With r2SCAN+rVV10, we obtain for the surface obtained by adsorbing 3.1 HCl per nm² on the bare (001) face of anatase TiO2 (in-plane supercell area: 1.28 nm2) (remark: a rebuilt layer, which a real surface needn't reach; from a provisional projection; the starting surface has a lower form) an ICOHP before modification, averaged over the intact back bonds between Ti and lifted surface O bound to 2 added H of -7.91 eV and an avg. intact O-Ti back-bond ICOHP (after modification, lifted surface O bonded to 2 added H) of -2.89 eV.